DFT results

According to r2SCAN+rVV10, a single Cr adatom at a B step (with a triangular microfacet) of Al(111) (remark: this method missed its lab check on metal adatoms; one such structure, met by chance) has an adsorption energy from the free atom, once it has entered or rearranged the surface of -3.321 eV.
According to PBEsol, a V adatom on Rh(110) (remark: the same calculation in r2SCAN+rVV10 missed its lab check on metal adatoms; functionals disagree on its spin; one such structure, met by chance) has an adsorption energy from the free atom, once it has entered or rearranged the surface of -6.811 eV.